DFT results

Task: estimate the HSE06 result for the Ge6SiC (0 1 0) surface [Cm] (3.8 Å thick layer).
Answer: theoretical band gap 1.1 eV

Q: What does vdW-DF-cx give for Ru2AgAu3O10 (ruthenium silver gold oxide) [Pmm2] (remark: doubtful: it includes the strain energy of another functional's geometry)?
A: The energy of mixing from RuAg2O5 and RuAu2O5 in the I4mm structure is -17.69 meV/atom.

When undoped ZrS3 (ZrSe3 type, P21/m) is measured, the optical gap is 2.08 eV (single crystal, indirect exciton gap, E perpendicular to b, optical absorption).
Task: estimate the r²SCAN+rVV10 result for Co substituting for Zr in ZrS3 [P21/m] (1 in 8).
Answer: theoretical widest gap near the Fermi level 0.402 eV and theoretical gap between filled and empty levels 0.273 eV

Q: What does optPBE-vdW give for Y3Ir2Ga9 [C2/m]?
A: The density of states within about 0.4 eV of the Fermi level is 0.271 states/eV per atom.

Q: What does MGGAC give for a (1 0 0)-oriented surface of Ru2Si (ruthenium silicide) [C2/m] (4.9 Å thick layer)?
A: The work function is 4.1 eV.

Q: What does HSE06 give for intermetallic AgCu4Zn5 [P4/mmm]?
A: The density of states within about 0.2 eV of the Fermi level is 0.212 states/eV per atom.

Q: What does HSE06 give for LiVF6 (lithium vanadium fluoride) [C2/m]?
A: The theoretical widest gap near the Fermi level is 5.030 eV and the theoretical gap between filled and empty levels is 5.030 eV.

Task: estimate the LDA result for TiNb3C3 [R3m].
Answer: density of states within about 0.4 eV of the Fermi level 0.482 states/eV per atom

Q: What does PBEsol give for a C_i^0 center in Zr2FeSi2 (zirconium iron silicide) [C2/m] (30-atom cell, chemical potentials of the pure elements)?
A: The formation energy is 0.8 eV.

Q: What does HSE06 give for Rb2K4Tl2SeCl7 [P1] (middle pair)?
A: The shortest distance between the two Se atoms is 2.406 Å.

Task: estimate the r2SCAN result for the (0001) surface of TiTa6Nb2 [P-3m1] (17.0 Å film).
Answer: density of states within about 0.2 eV of the Fermi level 1.439 states/eV per atom

Q: What does BEEF-vdW give for intermetallic LuAu4 [I4/m]?
A: The density of states within about 0.2 eV of the Fermi level is 0.277 states/eV per atom.

Q: What does MS-PBEl give for an As_Se center in ScAuSnS2Se [Cmcm] (sublattice concentration 1/6) (remark: doubtful: it includes the strain energy of another functional's geometry)?
A: The substitution energy is 1.3 eV.

Task: estimate the r2SCAN result for a C_i^0 center in TaNb2SiC4 [P3m1] (32-atom cell, chemical potentials of the pure elements).
Answer: formation energy 1.9 eV

Task: estimate the r²SCAN+rVV10 result for Hg3ZrSe2Br6 [P2_1/c].
Answer: theoretical widest gap near the Fermi level 2.418 eV and theoretical gap between filled and empty levels 2.418 eV

Task: estimate the r²SCAN+D3(BJ)-ATM result for the intermetallic CaYCu2Ga4 (0 1 0) surface [Amm2] (10.6 Å thick layer).
Answer: surface energy 1.5 J/m2

Task: estimate the LDA result for the intermetallic NbVFe2 (1 1 0) surface [P4/mmm] (5.9 Å thick layer) (remark: doubtful).
Answer: theoretical band gap 0.0 eV

Task: estimate the optB86b-vdW result for the (110) surface of Pd5Al6 [C2/m] (11.0 Å film).
Answer: work function 4.5 eV

Task: estimate the PBEsol result for YHf4Ru5 [P4/mmm].
Answer: volume 17 Å³/atom

Q: What does HSE06 give for NaBaSr3Ta3O12 [R-3m]?
A: The formation energy is -3.0 eV/atom.

Task: estimate the PBEsol result for LaZnAl [C2/m].
Answer: density of states within about 0.2 eV of the Fermi level 0.509 states/eV per atom

Q: What does LDA give for a neutral W vacancy (next to 3 Ti and 11 W) in TiW6 [R-3m] (28-atom cell)?
A: The density of states within about 0.4 eV of the Fermi level is 0.637 states/eV per atom.

Task: estimate the LDA result for the intermetallic VIr2 (1 0 1) surface [I4_1/amd] (3.7 Å thick layer) (remark: doubtful: it includes the strain energy of another functional's geometry).
Answer: surface energy 3.7 J/m2

Task: estimate the HSE06 result for P substituting for N (site 4 of 4) in Ta3Nb5C4N4 [Cm] (1 in 12).
Answer: density of states within about 0.4 eV of the Fermi level 0.306 states/eV per atom